First-principles data

Cd8Mg2SeSTe8 [P1] was studied in r²SCAN, where its calculated band gap equals 1.32 eV. SrCa3Cu4 [P3m1] was studied in HSE, where its calculated band gap equals 0.00 eV. GaHgCdCuSe4 [I-4] was studied in HSE, where its calculated band gap equals 0.90 eV. NbBiCa2O6 [C2/m] (-1% uniaxial strain along [010]) was studied in HSE, where its calculated band gap equals 2.95 eV. Within HSE, zinc-blende InSb [F-43m] is found to have a calculated band gap of 0.33 eV. When it is measured, the band gap is 0.18 eV (sphalerite, at Γ). Within vdW-DF3-opt2, In2PSb [P-4m2] is found to have a calculated band gap of 0.00 eV. Within WC, InPt3 [I4/mmm] (+0.8% uniaxial strain along [110]) is found to have a calculated band gap of 0.00 eV. Experimentally, unstrained InPt3 (Cu3Au type, Pm-3m) has a band gap of 0 eV (a metal, no gap). FeSi2 [Cmce] (-1.5% biaxial strain in the (100) plane) was studied in HSE, where its calculated band gap equals 1.70 eV. Experimentally, unstrained FeSi2 (orthorhombic β, Cmce) has a band gap of 0.85 eV (298 K, direct). InGeTe2 [P4/mmm] was studied in HSE, where its calculated band gap equals 0.00 eV. Within B1WC, C8H7ClO2Ru [P-1] (+3% biaxial strain in the (001) plane, other dimensions held) is found to have a calculated band gap of 3.97 eV. Within DD-r2SCANH, CH4N2Se [P21212] (at 1 GPa) is found to have a calculated band gap of 4.87 eV. Within DFT-LDA, TaNaO3 [Cmmm] is found to have a calculated band gap of 2.24 eV. Experiment gives TaNaO3 (phase not stated) a band gap of 4.0 eV (powder, NiO-loaded photocatalyst). CeAg2N2 [P-3m1] (+1.2% biaxial strain in the (0001) plane) was studied in r²SCAN, where its calculated band gap equals 0.00 eV. ZnMoN2 [P63mc] was studied in vdW-DF3-opt1, where its calculated band gap equals 0.00 eV. Mg2Pb2SSe3 [P3m1] was studied in SCAN0, where its calculated band gap equals 2.51 eV. Within r²SCAN, AlN [F-43m] (at 9 GPa) is found to have a calculated band gap of 3.96 eV. Experiment gives AlN (zincblende, F-43m) at ambient pressure a band gap of 5.34 eV.